Calculated properties

DFT (r2SCAN) predicts that Zr5TaGe4 (space group No. 83) has a mean Bader basin volume (Zr) of 16.1 Å³, a mean Bader basin volume (Ta) of 21.1 Å³ and a mean Bader basin volume (Ge) of 21.9 Å³.
r2SCAN+rVV10 gives Sr2PaCl8 (space group No. 12) a sizes of spin moments (with spin-orbit coupling, Pa) of 0.84 μB and a net spin moment (with spin-orbit coupling) of 0.93 μB per formula unit.
DFT (r2SCAN) predicts that Ce2Co12P7 (space group No. 174) has a resistivity times mean free path along worst axis of 88.1 ×10⁻¹⁶ Ω m² and a spin polarisation of current of 93 %.
r2SCAN+U+rVV10 predicts that Cs2LiMnCl6 (space group No. 12) has an electrons per atom (filled shells, Cs 5p) of 6.0, a band centre from the valence band top (filled shells, Cs 5p) of -6.54 eV, an electrons per atom (filled shells, Mn 3d) of 5.1, a band centre from the valence band top (filled shells, Mn 3d) of -3.91 eV, an electrons per atom (filled shells, Cl 3p) of 5.6 and a band centre from the valence band top (filled shells, Cl 3p) of -2.04 eV.
DFT (r2SCAN) gives Ca2PtGa6 (space group No. 164) an interband ε2 (3 eV) of 13 and an interband ε2 (5 eV) of 6.4.
DFT (r2SCAN) predicts that BaLaAg2 (space group P21/m) has an energy of formation of -0.22 eV per atom.
DFT (r2SCAN) predicts that Ca2Mg2Zn (space group R-3m) has a width of hyperbolic range of 0.00 eV and a mean interband ε2 from 800 to 2500 nm of 41.
DFT (r2SCAN) predicts that LaZn2Ge2 (space group No. 129) has an absorption of a small sphere in water (400 to 700 nm) of 12 μm²/μm³ and an absorption of a small sphere in water (700 to 1350 nm) of 4.1 μm²/μm³.
r2SCAN+rVV10 gives C14H13NO (space group No. 7) an energy above hull of 157 meV/atom, a cohesive energy of 5.13 eV/atom and a density of 1.36 g/cm³.
DFT (r2SCAN) predicts that Sr3Ir2C (space group C2/c) has a permittivity at 633 nm (ε1) of 1.2 and a permittivity at 633 nm (ε2) of 7.6.
r2SCAN+rVV10 gives Na2In2SnSe6 (space group No. 12) a mean electron mass of 0.45 electron masses.
DFT (r2SCAN) predicts that RbMgAlS3 (space group No. 63) has a hole mass (along a) of 0.43 m_e, a hole mass (along c) of 3.8 m_e and a hole mass (along b) of 29 m_e.
DFT (r2SCAN) predicts that Sr2Rh4InGa3 (space group No. 115) has a shear modulus of 31.7 GPa, a Young's modulus of 86.1 GPa, a Poisson ratio of 0.36, a density of 7.65 g/cm³, a hydrostatic bulk modulus of 101 GPa and a universal anisotropy index of 0.15.
DFT (r2SCAN) gives ScMgHf2 (space group No. 99) a states at the Fermi level per eV per atom of its element (Sc 3d) of 0.92 and a states at the Fermi level per eV per atom of its element (Hf 5d) of 0.67.
DFT (r2SCAN) predicts that Rh7Ir5 (space group Cmmm) has an interband ε2 (3 eV) of 16 and an interband ε2 (5 eV) of 4.0.
DFT (r2SCAN) gives La8Sn2Si (space group No. 12) a net spin moment (with spin-orbit coupling) of 1.04 μB per formula unit.
hybrid DFT (HSE06) gives Ba5P4 (space group No. 64) a calculated band gap of 1.53 eV.
r2SCAN+rVV10 predicts that CuGe2Te4 (space group P-42m) has a mean Bader basin volume (Cu) of 16.7 Å³, a mean Bader basin volume (Ge) of 22.3 Å³ and a mean Bader basin volume (Te) of 36.1 Å³.
r2SCAN+rVV10 gives Na2NpTe3 (space group C2/m) a band centre from the valence band top (filled shells, Te 5p) of -1.29 eV.
r2SCAN+rVV10 gives LiTlSnBr6 (space group No. 163) an energy of formation of -1.00 eV per atom.
DFT (r2SCAN) gives La4Y3In4 (space group No. 71) an electrons per atom (filled shells, La 5d) of 2.3, a band centre from the Fermi level (filled shells, La 5d) of -1.09 eV, an electrons per atom (filled shells, La 4f) of 0.1, a band centre from the Fermi level (filled shells, La 4f) of -0.76 eV, an electrons per atom (filled shells, Y 4d) of 1.9 and a band centre from the Fermi level (filled shells, Y 4d) of -1.31 eV.
DFT (r2SCAN) gives BaRhAl9 (space group No. 194) a width of hyperbolic range of 0.00 eV and a mean interband ε2 from 800 to 2500 nm of 49.
DFT (r2SCAN) gives ScZrRh6 (space group P63/mmc) an interband ε2 (3 eV) of 20 and an interband ε2 (5 eV) of 10.
r2SCAN+rVV10 gives KBa2InI6 (space group No. 146) a nearest neighbours (Ba–I) of 3.41 Å, a nearest neighbours (K–I) of 3.45 Å and a nearest neighbours (In–I) of 3.46 Å.
DFT (r2SCAN) predicts that Ta5Mo (space group No. 12) has a states at the Fermi level of 1.05 per eV per atom.
r2SCAN+rVV10 gives CsKCd2Sb2 (space group No. 164) a calculated least direct gap of 0.53 eV and a calculated band gap with spin-orbit coupling of 0.34 eV.
r2SCAN+rVV10 gives C13H19NO4S (space group No. 4) an electron density of states mass of 14 m_e, an effective density of conduction states at 300 K of 1.3e+21 per cm³, a distance to the next conduction band of 0.00 eV, a hole mass of 15 m_e, a hole density of states mass of 9.4 m_e and an effective density of valence states at 300 K of 7.2e+20 per cm³.
r2SCAN+SOC predicts that CuTaSe3 (space group No. 62) has a valence spin splitting of 0.00 meV, a valence spin splitting coefficient α of 0.00 eV Å, a conduction spin splitting of 0.00 meV and a conduction spin splitting coefficient α of 0.00 eV Å.
DFT (r2SCAN) gives La2YbH8 (space group No. 71) a mean interband ε2 from 800 to 2500 nm of 3.0.
r2SCAN+rVV10 predicts that TlAgZrTeSeS (space group No. 11) has a permittivity at 633 nm (ε1) of 17 and a permittivity at 633 nm (ε2) of 5.9.
DFT (r2SCAN) predicts that NbCuAuZn (space group No. 99) has an interband ε2 (3 eV) of 16 and an interband ε2 (5 eV) of 10.
DFT (r2SCAN) gives β-magnesium molybdate an elastic constant (C11) of 157 GPa, an elastic constant (C12) of 72.4 GPa, an elastic constant (C13) of 63.9 GPa, an elastic constant (C22) of 138 GPa, an elastic constant (C23) of 55.3 GPa and an elastic constant (C33) of 186 GPa.